First-principles data

[r²SCAN] Sc₂N (11-20) (P6₃mc, No. 186), slab thickness = 6.4 Å: vacuum work function = 3.09 eV